{"compound": "N_O defect in a-In-Ga-Zn-O with a cation ratio of In:Ga:Zn = 2:1:3", "system": "site: O, original coordination: 2 Zn (1.98, 2.02 Å) + 2 In (2.07, 2.23 Å), Fermi level: CBM, reference states: ½N2 and ½O2", "method": "DD-PBE0", "remark": "a learned potential made the glass; not checked against measurements, and a related check on crystals missed; one site in one model", "formation energy (charge +1) [eV]": 6.33, "formation energy (charge -1) [eV]": 3.74}